LaCo₄Al (P6̄m2, hexagonal), Zn atom occupying an Al lattice site, 1 in 6 by r2SCAN → substitution energy 0.48 eV
Y₃NiCu₂Al₃ (P31m, trigonal) by r2SCAN → DOS within ~0.4 eV of E_F 0.683 states/eV per atom
Mg₄Sc₅Au (P4/mmm, tetragonal), Ag atom occupying a Mg lattice site (8-fold site), 1 in 16 by MS0 (remark: doubtful: it includes the strain energy of another functional's geometry) → substitution energy -0.63 eV
SrHN (I4mm, tetragonal), (110) surface plane, 15.9 Å film by r2SCAN → E_vac − E_VBM 2.36 eV
PtAl₄Si (R3̄m, rhombohedral), neutral interstitial Si, 24-atom cell by v2-sregTM (remark: doubtful) → DOS within ~0.4 eV of E_F 0.263 states/eV per atom
Sn₅Se₇ (C2/m, monoclinic) by HSE06 (remark: doubtful) → DOS within ~0.4 eV of E_F 0.155 states/eV per atom
CrTaC2 (P4/mmm), (110) surface, 4.3 Å film by PBEsol → surface energy 1.71 J m⁻²
Co₂PtNi₃ (R3̄m, rhombohedral) by OFR2 → net magnetic moment μ 0.99 μ_B/atom
TaVWSi6 (Fmm2) by HSE06 → DOS within ~0.2 eV of E_F 0.242 states/eV per atom
InGa₂BNP₃ (P1, triclinic) by r2SCAN → electron effective mass m* 0.26 m_0
BaO₆Br₂ (C2/c, monoclinic), (110) surface plane, 12.3 Å film by HSE06 → surface energy 0.23 J m⁻²
CoPt3 (Pmmm), (110) surface, 4.4 Å film by r2SCAN → E_vac − E_F 5.43 eV
Hf₂Cr₃Mn (R3̄m, rhombohedral) by SCAN+rVV10 → DOS within ~0.4 eV of E_F 0.748 states/eV per atom
Fr5HF4 (I4/m) by PET-MAD-S 1.6 (machine-learned potential) → average volume per atom 30.2 A^3/atom
Pt₂NiAg (R3̄m, rhombohedral), (112̄0) surface plane, 5.5 Å film by EAM (force field) → surface energy 2.14 J m⁻²
Hf₃In₅ (Cmmm, orthorhombic) by optB88-vdW (remark: doubtful: it includes the strain energy of another functional's geometry) → ΔE_f -0.12 eV atom⁻¹